Calculated properties

ωB97M-V//r2SCAN+rVV10 run on amorphous SiO2 with 4.1 OH per nm², reaction O-[C6H12BO2]* + MoO2Cl2 → O-MoOCl2(O[C6H12BO2])* at a full inhibitor layer of pinacolborane (bound by HBpin + H* → BC6H12O2* + H2; 2.8 per nm²), 1.45 nm² cell (remark: not checked against measurements; one patch of a glass that a learned potential made; the reference layer relaxed to a lower form; the slab has a lower form) finished: final-state energy with products adsorbed, relative to reactants at infinite separation = -0.12 eV
r2SCAN+rVV10 run on biaxially strained (+3.0%) clean Si(001)-(2×1), reaction C (second layer) + Si (top layer) → C (top layer) + Si (second layer) (direct exchange between the top two layers; the two bonded atoms swap places directly, with no adatom or vacancy to help), surface supercell of 2.51 nm² (remark: not checked against measurements; a bare dimer is flat rather than buckled in some state; on this stretched face a flat dimer may be lower; the surface rearranged as it relaxed) finished: reaction energy = -0.78 eV
rev-vdW-DF2 run on CC(O)CHC(C)O(a) → CHC(C)O(a) + CCO(a) on oxygen-precovered rhodium (211) at 5.6 O nm⁻², A = 1.07 nm² (remark: not checked against measurements; the layer rearranges into a higher form than its reference, and a lower one may exist; the search may have missed a lower arrangement of the layer) finished: reaction energy relative to isolated adsorbed species, without coadsorbate interactions = -0.19 eV
RPBE//rev-vdW-DF2 run on the reaction SiH2N(CH3)2* → SiHN(CH3)2* + H* on Ru/Si-terminated CsCl-type RuSi(110) (remark: not checked against measurements) finished: reaction energy relative to isolated adsorbed species, without coadsorbate interactions = 0.18 eV
r2SCAN+rVV10//rev-vdW-DF2 run on reaction Ru(cyclo[C(CHCH3)CHCHCHCH])(dmpd)* → Ru(dmpd)* + cyclo[C(CHCH3)CHCHCHCH]* on Ru(10-11), dmpd: 2,4-dimethylpentadienyl (remark: this method puts whole depositions too far uphill; close to its periodic image, so may depend on the cell's size) finished: reaction energy relative to isolated adsorbed species, without coadsorbate interactions = -1.13 eV
rev-vdW-DF2 run on the reaction Si(CH3)(N(C(CH3)(NCH3))(CH3))* → Me-amd* + SiCH3* on Ni(111), Me-amd: N,N'-dimethylacetamidinate (remark: not checked against measurements) finished: reaction energy relative to isolated adsorbed species, without coadsorbate interactions = -0.12 eV
r2SCAN+rVV10 run on amorphous HfO2 with 6.7 OH/nm², reaction benzaldehyde → benzaldehyde* (bound by its C and its O), supercell area of 1.19 nm² (remark: not checked against measurements; one patch of a glass that a learned potential made) finished: final-state energy with products adsorbed, relative to reactants at infinite separation = -0.89 eV
RPBE//rev-vdW-DF2 run on Mo(NH2)F3*-to-Mo(HF)(NH)F2* conversion on Mo/N-terminated beta-Mo2N(001) (remark: this method puts whole depositions too far uphill) finished: reaction energy relative to isolated adsorbed species, without coadsorbate interactions = 1.99 eV
rev-vdW-DF2 run on the reaction Sc(C2H5)Cl2* → Sc(C2H4)Cl2* + H* on Al/Sc-terminated Al3Sc(111) (remark: this method puts whole depositions too far uphill) finished: reaction energy relative to isolated adsorbed species, without coadsorbate interactions = 0.16 eV
optB88-vdW//rev-vdW-DF2 run on loss of one H atom from adsorbed CH3N(CH)CH3 to the Co(0001) surface, leaving CH3N(C)CH3* and H* (remark: not checked against measurements) finished: reaction energy relative to isolated adsorbed species, without coadsorbate interactions = -0.72 eV
r2SCAN+rVV10//rev-vdW-DF2 run on splitting of molecularly adsorbed P2 into 2 P adatoms on the Si-terminated (112) facet of tetragonal-phase MoSi2 (remark: not checked against measurements; the surface itself rearranges) finished: reaction energy relative to isolated adsorbed species, without coadsorbate interactions = -0.27 eV
r2SCAN+rVV10//rev-vdW-DF2 run on the reaction Al(CH3)2Cl2* → Al(CH3)2Cl* + Cl* on Al/Ni-terminated NiAl(110) (remark: this method puts whole depositions too far uphill) finished: reaction energy relative to isolated adsorbed species, without coadsorbate interactions = -0.21 eV
optB88-vdW//r2SCAN+rVV10 run on bare Cu(111) surface, reaction Ru(dmbd)(CO)3 → Ru(CO)3* + dmbd* (Ru(dmbd)(CO)3 = tricarbonyl(2,3-dimethylbutadiene)ruthenium) at a full inhibitor layer of 3-hexyne (bound by hexyne → C6H9* + ½ H2; 2.7 per nm²), less one molecule per cell,, supercell area of 1.48 nm² (remark: not checked against measurements; the inhibitors move aside, over an unknown barrier) finished: final-state energy with products adsorbed, relative to reactants at infinite separation = -1.01 eV
rev-vdW-DF2 run on reaction Ti(N(CH3)2)(Cp)* → Ti(Cp)* + N(CH3)2* on Al-terminated γ-TiAl(110) (remark: this method puts whole depositions too far uphill) finished: reaction energy relative to isolated adsorbed species, without coadsorbate interactions = 0.12 eV
rev-vdW-DF2//r2SCAN+rVV10 run on otherwise H-covered Ge(001)-2×1, reaction SiH3* + H* → SiH2* + H2(g) (elimination from an adsorbed fragment; the group's H leaves with the other site's H) at the two atoms of one dimer (Ge-SiH3 and Ge-H), 2.56 nm² cell (remark: not checked against measurements; a structure isn't fully relaxed; the path's product lies well above the lowest) finished: ΔE to the non-interacting products (reaction energy) = 2.17 eV, desorption energy E_des (gaseous product) = 0.05 eV
rev-vdW-DF2 run on cyclo[C(CHCH)CHCHCHCHCH]* + O* → cyclo[C(CHC)CHCHCHCHCH]* + OH* on Mo(111) (remark: not checked against measurements) finished: reaction energy relative to isolated adsorbed species, without coadsorbate interactions = 0.04 eV